DFT results

Calculations on Co₄Hf₆MoW (space group I4/mmm) with AM05 yield a density of electronic states g(E) within roughly 0.4 eV on either side of the Fermi level of 0.868 states/eV per atom. With hybrid DFT (HSE06), we obtain for AgNiY (space group Cmcm) (on the lattice of YPtAg) a calculated band gap of 0.00 eV. Calculations on Li₂P₂Zr (space group P3̄m1) with hybrid DFT (HSE06) yield a volume per atom of 16.9 Å^3/atom. Calculations on Cu₃NaSe₂ (space group P3̄m1) with DFT-PBEsol yield an incompressibility of 25 GPa. With WC, we obtain for F₃FrSr (space group Pm3̄m) a calculated band gap of 5.96 eV. Calculations on AgBi₂CuO₄ (space group C2/m) with r²SCAN+rVV10 yield a m_e* of 0.39 m₀. With CAM-B3LYP, we obtain for Al₃GaInN₅ (space group R3m) (remark: doubtful: the k-mesh, or the interpolation on it, may be too coarse) a calculated band gap of 6.40 eV. Calculations on ordered Sn₀.₁₂₅Si₀.₈₇₅ (space group P3m1) with PET-OMAD-S (machine-learned potential) yield an orientation-averaged phonon thermal conductivity at room temperature of 30.70 W m-1 K-1, a lattice thermal conductivity κ_⊥ (normal to c) at room temperature of 39.20 W m-1 K-1, a κ_L along the c axis at room temperature of 13.70 W m-1 K-1 and an average κ_L at room temperature (isotopically pure) of 32.74 W m-1 K-1. Calculations on Mg4Se3Te (space group Cm) with DFT (r2SCAN) yield a ΔE_f of -1.35 eV atom⁻¹. Calculations on Mo2N (space group R-3m) (at 8 GPa) with HISS+SOC (remark: without LO-TO splitting) yield a top zone-centre optical mode of 709 cm^-1. With DFT (LDA), we obtain for As₂LaRu (space group R3̄m) (remark: doubtful: it includes the strain energy of another functional's geometry) a ΔE_f of -0.84 eV atom⁻¹. With BLYP, we obtain for InSZr₂ (space group R3m) a density of electronic states g(E) within roughly 0.2 eV on either side of the Fermi level of 0.618 states/eV per atom and an average band velocity magnitude at E_F of 3.469 10⁵ m/s. Calculations on Al₃PtTiW (space group Amm2) (-3% uniaxial strain along [010], other dimensions held) with DFT-PBEsol (remark: without LO-TO splitting) yield a top zone-centre optical mode of 391 cm^-1. Calculations on Ba₂BrH₃ (space group P3̄m1) with BLYP yield a calculated band gap of 2.53 eV. With DFT-PBEsol, we obtain for MgSrZn₂ (space group R3̄m) an incompressibility of 36 GPa. With DFT (r2SCAN), we obtain for SrHfN2 (space group P4/nmm) (on the lattice of BaHfN2) a lowest optical-branch frequency at the BZ center (negative for an imaginary mode) of 51.20 cm^-1, an average ε_∞ of 5.930 and an isotropically averaged refractive index n(λ → ∞) of 2.435. With hybrid DFT (HSE06), we obtain for In₃Na₃S₅Se (space group P31m) (at 1 GPa) a calculated smallest direct gap of 2.933 eV. Calculations on MgOY₃ (space group Pm3̄m) with hybrid DFT (HSE06) yield a volume per atom of 22.5 Å^3/atom. Calculations on BaCd₃O₈Sn₂ (space group Pm) with DFT-PBEsol yield a ΔE_f of -1.60 eV atom⁻¹. Calculations on SSb₃ScSe₄Te (space group Pm) with rVV10 yield a m_e* of 0.42 m₀. With PET-OMat-S (machine-learned potential), we obtain for Hg₃Mg₄Se₇ (space group R3) an incompressibility of 44 GPa. With r²SCAN0, we obtain for Cl₆RbSbSr (space group P312) a calculated band gap of 5.35 eV. With mBEEF, we obtain for AlAs₂Bi₂In₃ (space group P3m1) a volume per atom of 31.6 Å^3/atom. With DFT-PBEsol, we obtain for AgSbSn₂ (space group P4/mmm) a volume per atom of 23.7 Å^3/atom.